r2SCAN+rVV10 gives the etch step I(g) → I (on its neighbour Ge), with the surface's Ge-Ge parted (the first reaction of I• near the Ge-Ge back bond of (*Ge)GeI3; once the site has reacted with 2 HI) on Ge(111), with one H on each top Ge atom (1.25 nm² cell) (remark: its electronic state is in doubt; without the halogen atom's spin-orbit coupling) a zero-point energy correction to the transition-state energy, relative to the separated reactants of 0.00 eV and a zero-point contribution to the reaction energy, referenced to the separated reactants and taken to the product of 0.01 eV.

B3LYP-D4/C-PCM predicts that transition state 4 for HF-mediated Si-N bond scission in Si(NH$_{2}$)$_{2}$(OH)-NHSiH$_{3}$, a cluster model of SiN_x, in aqueous solution (4 further explicit waters, etchant at 1 mol/L, associative path; at this point: Si-N breaks) has a distance between the central Si and the leaving N of 2.775 Å and a magnitude of the unstable-mode frequency of 68 cm-1.